Simulation summary

| Compound | Symmetry | Theory | Result |
|---|---|---|---|
| NbSbO4F2 | I212121 | r2SCAN | mass density 3.63 g/cm3; cohesive energy of the solid 5.14 eV per atom |
| V2Cs7F11 | P-6, No. 174 | r²SCAN+U | mass density 4.32 g/cm3; signed distance to the hull of all other phases (positive above) 211 meV atom⁻¹ |
| Ni3FeNdB | Cmmm, No. 65 | r2SCAN | mass density 8.24 g/cm3; signed distance to the hull of all other phases (positive above) 86 meV atom⁻¹; density of states at the Fermi level 0.70 per eV per atom |
| CoFeSi2 | P21, No. 4 | r2SCAN | mass density 6.63 g/cm3; signed distance to the hull of all other phases (positive above) -12 meV atom⁻¹; cohesive energy of the solid 5.08 eV per atom; density of states at the Fermi level 0.14 per eV per atom |